Computed values

Compound	Space group	System	Theory	Remark	Result
rhombohedral PZT 50/50	R3m	hydrogen interstitial, Δμi = 0 for all elements, relative to the elemental phases	HSE06	a lower state may be missing; not checked against measurements	formation energy with the Fermi level at midgap -0.10 eV
bare wurtzite ZnO(10-10)	-	ordered monolayer of the carboxylic acid C9H18O2 (R-COOH → RCOO* + H*, R = octyl, H* on a surface anion), 3.98 molecules per nm², 2 per cell	optB88-vdW on rev-vdW-DF2 geometries	not checked against measurements	grafting energy per molecule from the vapour onto the ungrafted surface (favourable when negative) -3.01 eV
HZO	Pc	pair made of gallium at the hafnium position and carbon at the oxygen position, polar orthorhombic phase, alternating Hf and Zr (001) planes, +3 charge state, 3-fold coordinated O site, C1 symmetry	r²SCAN	the structure may be metastable in r2SCAN	average distance between the defect C atom and 3 neighboring O atoms 1.423 angstrom; total spin magnetic moment 0 Bohr magnetons
diffusion of the interstitial H along the coincidence interface of Si-terminated CoSi2(111) with Si-terminated 3C-SiC(111)	-	matched at 9:13 surface cells, rotated by 13.9°, SiC strained by 1.5% and 1.5%	PBEsol	the same calculation in r2SCAN missed its lab check; an idealized interface	segregation energy referenced to the identical defect in bulk CoSi2 (negative values favor segregation) -0.83 eV
Zn_Ru in a-Ru50Zr50	-	mean across local environments, one per site	PBEsol on r2SCAN geometries	not checked against measurements; a learned potential made the glass; sites were chosen for an easy hop of the host's atom	barrier to jump into a neighbouring Ru vacancy 1.00 eV
single strontium adatom on suspended monolayer HfS2 (1T polytype) without defects	-	-	rev-vdW-DF2 on r2SCAN+rVV10 geometries	not checked against measurements; may not be converged; assumes that the spin changes freely	through-sheet diffusion barrier from where the atom lands 5.64 eV
4H-silicon carbide	-	aluminum interstitial, 4H polytype, charge state +1	r²SCAN	-	Al-Si bond length (2 nearest Si atoms) 2.36 angstrom; spring constant along the Al–Si axis for each of the 2 nearest Si atoms 9.5 eV/Å²; Al–Si distance (3rd to 4th nearest Si atoms) 2.41 angstrom; k_stretch(Al–Si) for the 3rd–4th nearest Si 8.0 eV/Å²; separation between aluminum and its 5th closest neighboring silicon atom 2.49 angstrom; Al–Si stretching force constant for the 5th nearest Si atom 5.4 eV/Å²
amorphous-phase Ga2O3	-	Ga atom (bonded to 5 O; to 4 O without the defect; 2.69 Å from the defect) at interstitial H (charge +1; as a hydroxyl; nearest metals Ga at 2.4 Å, Ga at 2.5 Å, Ga at 2.7 Å, Ga at 3.0 Å and Ga at 3.5 Å)	HSE06 on r2SCAN geometries	such values missed their lab check; a learned potential made the glass; includes a lasting rearrangement of the glass; the sign means little, as η is near 1	⁷¹Ga C_Q 15.1 MHz
V_O near the interface of orthorhombic HfO2 with its (100) face on amorphous SiO2	-	5.0 Å into the amorphous SiO2 from interface 1, total charge 0, reaction: Si-Si + H2O → Si-OH + H-Si	RPBE	one path at one site in one model; may include a change elsewhere in the stack; the start differs between HSE06 and r2SCAN; not checked against measurements	energy barrier from the initial state to the transition state 1.27 eV
short-circuited TiN(111)/Hf0.5Zr0.5O2(001)/TiN(111) capacitor with a polar Pca2_1 film and N-terminated electrodes	-	8 cation planes thick, ordered alloy, rock-salt TiN strained to fit the film, abrupt single-domain model, polarization counted from cubic fluorite, with 1/2 H added for each outermost cation at its top interface, at the bottom electrode	PBEsol with a finer k-mesh on r2SCAN+rVV10 geometries	the same calculation in r2SCAN+rVV10 missed its lab check; an electrode reconstructed; includes any change in the interface's bonding	electron barrier change ΔΦn upon polarization switching (away from the electrode minus toward it) -1.60 eV
bare Mo(110) surface	-	gain peak (mostly the antisymmetric C-H stretch of CH3 bonded to C; the higher in wavenumber of 2 such) in the infrared difference spectrum (after less before, reacting groups only, field normal to the surface, 20 cm-1 line width) of the step Ru(dmbd)(CO)3 → Ru(dmbd)(CO)2* + CO* (dmbd = 2,3-dimethylbutadiene), supercell cross-section 1.1 nm²	r2SCAN+rVV10	not checked against measurements; the product may have lower forms	increase in infrared intensity per cell (equivalent single line of the same height) 2.4 km/mol
interstitial O near the a-HfO2/a-In2O3 interface	-	site 2.4 Å deep on the a-HfO2 side of interface 1, coordination 1 Hf + 2 O for q = +2, 2 Hf + 2 In for q = -2	HSE06	one site in one model; the defect moves or rebonds away from this site; this method missed its lab check	E(0/-2) − EV, with EV of amorphous In2O3 1.52 eV; (0/-2) charge transition level below the CBM of amorphous In2O3 0.52 eV; E(0/-2) − EV, with EV of amorphous HfO2 1.81 eV; (0/-2) charge transition level below the CBM of amorphous HfO2 3.74 eV
BH3 adsorbed on Ir(211) with an F precoverage of 12.8 nm⁻²	-	cell cross-section 1.09 nm^2	rev-vdW-DF2	this method missed its lab check on clean surfaces; the layer rearranges into a higher form than its reference, and a lower one may exist; an adsorbed state may be short-lived	ΔΔE_ads vs. clean surface (positive = weaker binding) 0.41 eV
amorphous InGaZnO_x (In/Ga/Zn molar ratio 1/1/2)	-	O atom (bonded to 3 In and 1 Zn; 3.66 Å from the defect) at an O vacancy holding two H (charge +2; as one H on metal and a hydroxyl; the missing O was bonded to 1 Ga and 2 Zn; nearest metals Ga at 1.9 Å, Zn at 2.0 Å, Zn at 2.5 Å, Ga at 3.3 Å and Zn at 3.4 Å)	r²SCAN	such values missed their lab check; a learned potential made the glass	nuclear quadrupole coupling constant C_Q of ¹⁷O -2.12 MHz; EFG tensor asymmetry 0.56
orthorhombic dinickel silicide	Pnma	P bound to the Ni vacancy, Ni vacancy plus P, lowest of the inequivalent sites, 8 Ni in the first shell, one Si atom hopped from its own site onto an Ni site, vacancy formation energy included, P reference PH3 minus released H2, removed Ni relative to pure Ni	PBEsol on rescaled r2SCAN geometries	not checked against measurements	dissolution energy neglecting zero-point vibrations 1.77 eV; dissolution energy with r2SCAN zero-point correction 1.60 eV
wurtzite AlN	P63mc	Ge on Al's site next to O on N's site, charge 0, Cs symmetry, atom: the defect's O, with 3 Al as neighbours	PBEsol at r2SCAN's lattice	-	highest single-atom vibrational wavenumber with all other atoms frozen 620 cm^-1